Computed values

| Compound | Symmetry | Functional | CIELAB lightness L* | Colour parameter a* | Colour coordinate b* | C*_ab |
|---|---|---|---|---|---|---|
| WMo2Ga8 | C2/m | r²SCAN | 77 | -1 | 0.00 | 1 |
| Sc2RhAg | P4/mmm | r²SCAN | 68 | 10 | 9 | 13 |